Calculated properties

Within r2SCAN+D3(BJ), ordered NbS0.75Se1.25 (space group P3m1) (+2.4% uniaxial deformation along [1-100], cell otherwise fixed) is found to have an electronic DOS in a window of about ±0.4 eV centered on the Fermi energy of 0.711 states/eV per atom, an E_strained − E_unstrained of 6.077 meV per atom and an applied uniaxial stress (σ > 0 for tension) of 3.654 GPa.

ordered Sn0.25Si0.25Ge0.5 (space group Pmm2) (-1.6% [100] uniaxial strain) was studied in HSE06, where its E_strained − E_unstrained equals 2.517 meV per atom and its applied uniaxial stress (σ > 0 for tension) equals -2.064 GPa.

Within HSE06, Pb2GeS2Se (space group I4/mmm) is found to have a computed E_g (direct) of 0.834 eV.

Within HSE06, YSeO3F (space group P2_1/m) is found to have a computed band gap E_g of 5.50 eV.